First-principles data

* intermetallic CoPtNi6 (P-6m2, hexagonal): HSE06 (remark: doubtful: the cell isn't fully relaxed) formation energy -0.10 eV per atom
* Sc8AsP3S4 (R-3m, rhombohedral): HSE06 formation energy -1.91 eV per atom
* Y2Hf2Rh3 (R-3m): PBEsol formation energy -0.75 eV per atom
* lithium iron carbide LiFe3C (Pm-3m, cubic): r2SCAN (remark: doubtful) formation energy 0.21 eV per atom